DFT results

tin at the coincidence-lattice interface between Ru(0001) and the O-terminated (0001) face of α-quartz SiO₂, solute on an Ru site, 0.7 Å from the interface, 0.82 nm²/solute, 13:4 matched surface cells, rotated 13.9°, SiO₂ strained by -0.9%/-0.9% | r²SCAN (remark: not checked against measurements; an idealized interface, with no sites tried inside the SiO2) | segregation energy relative to a substitutional site in bulk Ru (negative = favorable segregation) -1.23 eV
Hf impurity at the (11-21) symmetric tilt boundary with [1-100] tilt axis in hexagonal close-packed Ru, solute on the Ru site 0.7 Å away from the interface plane, boundary area of 0.84 nm² per solute atom | r²SCAN (remark: this method missed its lab check) | segregation energy relative to a substitutional site in bulk Ru (negative = favorable segregation) -0.45 eV